compound; symmetry; system; method; remark; result
Ba₃HfZr₂O₉; Cmmm; under biaxial strain of -3% in the (001) plane; DFT-PBEsol; doubtful; directionally averaged hole effective mass (harmonic mean) 1.157 m_0
HfZrS₄; -; two-dimensional structure, +3% in-plane biaxial strain; DFT (r2SCAN); -; "directionally averaged hole effective mass (harmonic mean) 0.293 m_0; E(ε) − E(0) 20.28 meV per atom; mean in-plane 2D stress (positive = tensile) 2.697 N/m"
Sn₄Se₅S₃; Cm; -; DFT-PBEsol; doubtful: the gap is so narrow that the bands may be inverted; directionally averaged hole effective mass (harmonic mean) 0.608 m_0
GaScO₃; R3; in the GaAlO₃ lattice; DFT-PBEsol; doubtful; directionally averaged hole effective mass (harmonic mean) 2.362 m_0
MgZnO₂; P4/mmm; -1% [100] uniaxial strain; DFT (LDA); doubtful; directionally averaged hole effective mass (harmonic mean) 0.731 m_0
ScAlO₃; R32; under 8 GPa; DFT-PBEsol; doubtful; directionally averaged hole effective mass (harmonic mean) 1.691 m_0
β-Si₃N₄; -; -3% [11̄00] uniaxial strain; DFT-PBE; -; "directionally averaged hole effective mass (harmonic mean) 1.016 m_0; E(ε) − E(0) 9.221 meV per atom; stress along the uniaxial loading direction (positive for tension) -9.030 GPa"
MoW₃Te₈; Imm2; uniaxially strained by -2.25% along [001], zero transverse strain; rev-vdW-DF2; -; "directionally averaged hole effective mass (harmonic mean) 0.541 m_0; E(ε) − E(0) 5.701 meV per atom; stress along the uniaxial loading direction (positive for tension) -3.214 GPa"
InGaS₂; P6̄m2; -; DFT (LDA); -; directionally averaged hole effective mass (harmonic mean) 0.303 m_0
GaScSi₂O₇; C2; -; DFT (r2SCAN); -; directionally averaged hole effective mass (harmonic mean) 2.159 m_0
SiGe₅N₈; Cc; under biaxial strain of -0.8% in the (001) plane; DFT (r2SCAN); doubtful; directionally averaged hole effective mass (harmonic mean) 1.567 m_0
BaSrHf₂O₆; P4/mmm; -1.2% [110] uniaxial strain; DFT-PBEsol; -; "directionally averaged hole effective mass (harmonic mean) 1.169 m_0; E(ε) − E(0) -0.550 meV per atom; stress along the uniaxial loading direction (positive for tension) -1.998 GPa"
PbGeS₂; Pmc2₁; -0.5% [100] uniaxial strain; optB88-vdW; -; "directionally averaged hole effective mass (harmonic mean) 0.639 m_0; E(ε) − E(0) 0.090 meV per atom; stress along the uniaxial loading direction (positive for tension) -0.229 GPa"
wurtzite-derived Zn₃WN₄; -; -; DFT-PBEsol; -; directionally averaged hole effective mass (harmonic mean) 1.353 m_0
K₆O₂BrI; P4/mmm; -; PBE+D3(BJ); -; directionally averaged hole effective mass (harmonic mean) 1.234 m_0
WMoTe₄; P6̄m2; -; r2SCAN+rVV10; doubtful; directionally averaged hole effective mass (harmonic mean) 1.280 m_0
LaYO₃; P3m1; -1.5% [11̄00] uniaxial strain; DFT-PBE; doubtful; directionally averaged hole effective mass (harmonic mean) 1.172 m_0
InGa₃Se₄; Cm; -; rev-vdW-DF2; -; directionally averaged hole effective mass (harmonic mean) 0.142 m_0
GeSi₃O₈; C2; -; DFT-PBE; -; directionally averaged hole effective mass (harmonic mean) 2.362 m_0
ScGa₃O₆; Cm; -; optB86b-vdW; doubtful; directionally averaged hole effective mass (harmonic mean) 4.719 m_0
GeSi₂N₄; P2₁/m; +3% (001) biaxial strain, out-of-plane dimension fixed; GFN1-xTB (tight binding); -; "directionally averaged hole effective mass (harmonic mean) 2.125 m_0; E(ε) − E(0) 24.64 meV per atom; average in-plane normal stress (+ tensile, − compressive) 10.45 GPa"
Mg₂GaIn₃O₈; R3̄m; -; DFT (r2SCAN); -; directionally averaged hole effective mass (harmonic mean) 1.360 m_0
Al₄PAs₃; Amm2; in the Ga₄PAs₃ lattice; DFT-PBE; -; directionally averaged hole effective mass (harmonic mean) 0.250 m_0
Tl₉Sb₂AsS₉; P3m1; -; DFT-PBE; doubtful; directionally averaged hole effective mass (harmonic mean) 1.272 m_0
RbCaScN₂; P4̄m2; -; DFT-PBE; doubtful; directionally averaged hole effective mass (harmonic mean) 3.453 m_0
Tl₂MgZnH₆; Fm3̄m; under biaxial strain of +1.6% in the (110) plane; DFT (LDA); doubtful; directionally averaged hole effective mass (harmonic mean) 0.671 m_0
YNbO₄; P4̄m2; -; DFT-PBE; -; directionally averaged hole effective mass (harmonic mean) 1.461 m_0
BaSnTi₂O₆; P4mm; -; DFT-PBE; -; directionally averaged hole effective mass (harmonic mean) 0.715 m_0
Pb2ZrTiO6; I4mm; -2.4% biaxial strain in the (001) plane, other dimensions held; DFT (LDA); -; directionally averaged hole effective mass (harmonic mean) 0.450 m_0
LiSbOSe; R3m; -; DFT (r2SCAN); -; directionally averaged hole effective mass (harmonic mean) 0.604 m_0
MgTiSe₃; P4mm; -; LDA+U; doubtful; directionally averaged hole effective mass (harmonic mean) 0.706 m_0
YGaN₂; R3̄m; -; DFT-PBEsol; -; directionally averaged hole effective mass (harmonic mean) 0.681 m_0